{"compound": "a-InGaZnO₄ at a low density of 5.53 g/cm³", "system": "Ga atom (neighbours O at 1.86, 1.87, 1.90, 1.95 and 2.17 Å; nearest metal In at 3.04 Å; 2.59 Å from the defect) at interstitial H (charge +1; as a hydroxyl; nearest metals Ga at 2.4 Å, Ga at 2.6 Å, Zn at 2.6 Å, Zn at 2.9 Å and Ga at 3.0 Å)", "method": "LAK on r²SCAN geometries", "remark": "such values missed their lab check; a learned potential made the glass", "gallium-71 quadrupolar coupling C_Q [MHz]": 29.3, "quadrupolar asymmetry parameter ηQ": 0.06}
{"compound": "Pbca Hf₀.₅Zr₀.₅O₂ doped with V on 12.5% of cation sites, charge-compensated by vacancies on 3.12% of cation sites", "system": "unstressed, disorder represented by a single Zr₁₄Hf₁₃V₄O₆₄ quasirandom cell", "method": "HSE06 on r²SCAN+rVV10 geometries", "remark": "not checked against measurements", "calculated bandgap (counting any defect levels) [eV]": 3.09}
{"compound": "Ag/H/Si(100)-(2×1) (single Ag adatom, one H per dimer atom)", "system": "without surface reaction", "method": "r²SCAN+rVV10", "remark": "this method missed its lab check", "adatom binding energy Eb, free-atom reference (positive = bound) [eV]": 1.20}
{"compound": "SiH₃OC(CF₃)(CHC(CF₃)(O)) on the (111) surface of copper", "method": "detailed balance with unit sticking on r²SCAN+rVV10//rev-vdW-DF2", "remark": "the same calculation in rev-vdW-DF2 missed its lab check on binding energies", "log10 k_des (s⁻¹) at 200 °C": 2.9, "log10 k_des (s⁻¹) at 300 °C": 5.7, "log10 k_des (s⁻¹) at 400 °C": 7.5}
{"compound": "an isolated pair of neutral Be and Na atoms", "system": "lowest electronic state found, relative to the separate atoms", "method": "scalar-relativistic Hartree-Fock", "remark": "not checked against measurements", "interaction energy at a separation of 0.25 Å [eV]": 708.8, "interaction energy at a separation of 0.3 Å [eV]": 498.7, "interaction energy at a separation of 0.35 Å [eV]": 374.1, "interaction energy at a separation of 0.4 Å [eV]": 284.7, "interaction energy at a separation of 0.45 Å [eV]": 214.2, "interaction energy at a separation of 0.5 Å [eV]": 161.2}
{"compound": "amorphous In-Ga-Zn oxide (In:Ga:Zn = 1:1:4)", "system": "In atom (with a share of the trapped electrons; neighbours O at 2.06, 2.06, 2.12 and 2.23 Å; nearest metal Zn at 2.82 Å; 1.92 Å from the defect) at an O vacancy (charge 0; the missing O was bonded to 1 In and 3 Zn; nearest metals Zn at 1.5 Å, Zn at 1.7 Å, In at 1.9 Å, Zn at 2.5 Å and Zn at 3.6 Å)", "method": "HSE06 on r²SCAN geometries", "remark": "such values missed their lab check, which had only other elements; a learned potential made the glass", "¹¹⁵In quadrupolar coupling constant C_Q [MHz]": -210, "quadrupolar asymmetry parameter ηQ": 0.47}
{"compound": "the reaction Co(acac)3* → Co(CH3C(O)CHC(CH2)O)(acac)2* + H* on Si-terminated CoSi2(111)", "system": "acac: acetylacetonate", "method": "RPBE//rev-vdW-DF2", "remark": "the reactant is unbound in this method, so this means little", "reaction barrier measured from the adsorbed reactant [eV]": 0.96}
{"compound": "added V atom in a-SiO₂", "system": "electron chemical potential at midgap", "method": "DD-PBE0 on r²SCAN geometries", "remark": "not checked against measurements; a learned potential made the glass", "ground-state charge state [e]": 2}